PET-OMAD-S (machine-learned potential) run on AlGaSb2 (C2/m, monoclinic), +2% biaxial (001) strain at constant perpendicular cell length finished: strain energy = 6.666 meV/atom, mean in-plane stress σ_∥ (positive = tensile) = 2.264 GPa
SevenNet-l3i5 (machine-learned potential) run on Sn2NiAg5 (Pmm2, orthorhombic), +6.75% shear, axes [001] and [010] finished: strain energy = 3.934 meV/atom, shear stress component = 1.033 GPa
DFT (LDA) run on AlGaBAs3 (P3m1, trigonal), under biaxial strain of -0.8% in the (0001) plane finished: strain energy = 1.407 meV/atom, mean in-plane stress σ_∥ (positive = tensile) = -1.467 GPa
PET-OMat-S (machine-learned potential) run on Sn2C3Si3 (Cm, monoclinic), under uniaxial strain of +2.25% in the [001] direction finished: strain energy = 4.714 meV/atom, σ (uniaxial, tension positive) = 4.304 GPa
PET-OMAD-S (machine-learned potential) run on Ti5Hf3N8 (Pmmm, orthorhombic), under uniaxial strain of +1.6% in the [100] direction finished: strain energy = 4.132 meV/atom, σ (uniaxial, tension positive) = 7.910 GPa
DFT-PBE run on InAs, under uniaxial strain of +1.5% in the [111] direction finished: strain energy = 1.612 meV/atom, σ (uniaxial, tension positive) = 1.197 GPa
MACE-MPA-0 (machine-learned potential) run on PtRh5B6 (R32, rhombohedral), under biaxial strain of -1% in the (0001) plane finished: strain energy = 2.143 meV/atom, mean in-plane stress σ_∥ (positive = tensile) = -3.350 GPa
EAM (force field) run on Ni7Co2Fe3 (Pmmm, orthorhombic), under biaxial strain of -2% in the (001) plane finished: strain energy = 4.592 meV/atom, mean in-plane stress σ_∥ (positive = tensile) = -3.525 GPa
MACE-MPA-0 (machine-learned potential) run on LaIn2Sn (P4/mmm), +1.5% biaxial strain in the (110) plane finished: strain energy = 3.524 meV/atom, mean in-plane stress σ_∥ (positive = tensile) = 1.337 GPa
PET-OMat-S (machine-learned potential) run on IrWO4 (Cmmm, orthorhombic), under uniaxial strain of -2.4% in the [010] direction finished: strain energy = 8.512 meV/atom, σ (uniaxial, tension positive) = -9.926 GPa
PET-OMat-S (machine-learned potential) run on AlGa3As3Sb (Cm, monoclinic), uniaxially strained by +1.6% along [001], zero transverse strain finished: strain energy = 2.097 meV/atom, σ (uniaxial, tension positive) = 1.673 GPa
PET-MAD-S 1.6+D3(BJ) (machine-learned potential) run on AlPS4 (P-42c, tetragonal), under biaxial strain of +1% in the (001) plane finished: strain energy = 0.955 meV/atom, mean in-plane stress σ_∥ (positive = tensile) = 0.619 GPa
PET-OMat-S (machine-learned potential) run on HgZn3S4 (P3m1), +1.5% biaxial strain in the (0001) plane, other dimensions held finished: strain energy = 4.126 meV/atom, mean in-plane stress σ_∥ (positive = tensile) = 1.974 GPa
PET-OMat-S+D3(BJ) (machine-learned potential) run on TiCuRbN2 (P-4m2, tetragonal), under biaxial strain of -0.8% in the (110) plane finished: strain energy = 1.200 meV/atom, mean in-plane stress σ_∥ (positive = tensile) = -1.533 GPa
r2SCAN+D3(BJ) run on Cu2InAlO4 (P-3m1), +2% biaxial strain in the (10-10) plane finished: strain energy = 10.09 meV/atom, mean in-plane stress σ_∥ (positive = tensile) = 6.798 GPa
PET-OMat-S (machine-learned potential) run on Ruddlesden–Popper Nb2SrLi2O7 (Cmcm, orthorhombic), under biaxial strain of +0.75% in the (001) plane finished: strain energy = 0.955 meV/atom, mean in-plane stress σ_∥ (positive = tensile) = 1.577 GPa
r2SCAN+D3(BJ) run on TiZrI8 (C2, monoclinic), -1.5% biaxial (100) strain at constant perpendicular cell length finished: strain energy = 2.387 meV/atom, mean in-plane stress σ_∥ (positive = tensile) = -0.622 GPa
DFT-PBE run on WMoS4, sheet, +1.5% uniaxial strain in its plane, at right angles to a shortest lattice vector, other dimensions held finished: strain energy = 2.844 meV/atom, uniaxial stress (tension positive) = 1.969 N/m
DFT-PBEsol run on cubic SnBaO3, under uniaxial strain of -0.5% in the [001] direction finished: strain energy = 0.329 meV/atom, σ (uniaxial, tension positive) = -1.256 GPa
PET-OMat-S (machine-learned potential) run on YAlO3 (P3m1, trigonal), under biaxial strain of +1% in the (0001) plane finished: strain energy = 2.181 meV/atom, mean in-plane stress σ_∥ (positive = tensile) = 2.693 GPa
PET-OMAD-S (machine-learned potential) run on In2Sr (P63/mmc, hexagonal), under uniaxial strain of +1% in the [1-100] direction finished: strain energy = 0.503 meV/atom, σ (uniaxial, tension positive) = 0.552 GPa
DFT-r2SCAN run on FeB-type HfSi (Pnma), +2% uniaxial strain along [100], other dimensions held (remark: doubtful) finished: strain energy = 5.154 meV/atom
SevenNet-0 (machine-learned potential) run on Mo3S4Se2, sheet, -1% biaxial strain in its plane finished: strain energy = 2.988 meV/atom, average in-plane stress σ_2D (+ tensile, − compressive) = -1.632 N/m
DFT (LDA) run on MoWNb2S8 (Cm, monoclinic), under uniaxial strain of -1.5% in the [001] direction finished: strain energy = 2.485 meV/atom, σ (uniaxial, tension positive) = -3.088 GPa